Q: What does r2SCAN give for CsRb3Br3I [Amm2]?
A: The highest Γ-point phonon frequency of the simulation cell is 94.23 1/cm and the Rb4Br3I–Cs4Br3I mixing energy (Cmmm endmembers as reference) is 6.449 meV per atom.

Task: estimate the OFR2 result for ScZn2 intermetallic [P6/mmm].
Answer: V/N 17 Å^3/atom